DFT results

Cd4S3Se (R3m) | PET-OMAD-S (machine-learned potential) | formation energy per atom: -0.61 eV per atom
IrKS2 (R3m) | RPA@r2SCAN | formation energy per atom: -0.90 eV per atom
MoLaN3 (P2_1/m) | revTPSS (remark: doubtful: it includes the strain energy of another functional's geometry) | formation energy per atom: -0.82 eV per atom
Al3BP3As (Pmm2) | WC (remark: doubtful: it includes the strain energy of another functional's geometry) | formation energy per atom: -0.38 eV per atom
NbHfCN (R3m) | HSE | formation energy per atom: -1.20 eV per atom
Cs2ThCl5I (I4mm) | MACE-MPA-0 (machine-learned potential) | formation energy per atom: -2.18 eV per atom
AlCu5 (Cmmm) | MACE-MPA-0 (machine-learned potential) | formation energy per atom: -0.13 eV per atom
Nb4Ti4Se3S (I4mm) | rVV10 | formation energy per atom: -0.76 eV per atom
GaSb4As5 (Cm) | r2SCAN+D4+SOC (remark: doubtful: it includes the strain energy of another functional's geometry) | formation energy per atom: 0.00 eV per atom
TaMnFeSn (F-43m) | SCAN | formation energy per atom: -0.03 eV per atom
ZnHg2SSe2 (P3m1) | DFT-LDA (remark: doubtful: it includes the strain energy of another functional's geometry) | formation energy per atom: -0.35 eV per atom
Ca2Zn2SiAl (P-6m2) | WC (remark: doubtful: it includes the strain energy of another functional's geometry) | formation energy per atom: -0.33 eV per atom